Calculations on a threefold As with two Ga and one As neighbour, carrying a dangling bond, near the interface of Al2O3 on As-terminated GaAs(001) (1.6 Å into the GaAs from interface 2, the lower As-terminated (001) face of GaAs against Al2O3, total charge 0, reaction: As-H + H′2 → As-H′ + HH′) with r²SCAN+rVV10 (remark: one path at one site in one model; an end point may not be fully relaxed; more than one step, with one saddle converged; not checked against measurements) yield an E(TS) w.r.t. isolated passivated site (q = 0) + gas-phase H2 of 0.81 eV.
Calculations on an O dangling bond (backed by two Hf) near the interface of amorphous HfO2 on monolayer WSe2 (1.2 Å into the amorphous HfO2 from interface 2, total charge 0, reaction: O-H + H′2 → O-H′ + HH′) with RPBE (remark: one path at one site in one model; an end point may not be fully relaxed; more than one step, with one saddle converged; not checked against measurements) yield an E(TS) w.r.t. isolated passivated site (q = 0) + gas-phase H2 of 1.73 eV.
Calculations on an unsaturated bond on a Ga atom bonded to three N atoms, close to the interface of SiO2 on the polar faces of Al0.25Ga0.75N (0.6 Å into the Al0.25Ga0.75N from interface 1, the metal face, (0001), of Al0.25Ga0.75N against SiO2, total charge 0, reaction: among the atoms of Ga-H + H′2, a step that breaks Ga-H and H-H and forms Ga-O and H-H) with r2SCAN meta-GGA (remark: one path at one site in one model; a more direct path may be much lower; the H2 is bound to the site; not checked against measurements) yield an E(TS) w.r.t. isolated passivated site (q = 0) + gas-phase H2 of 0.30 eV.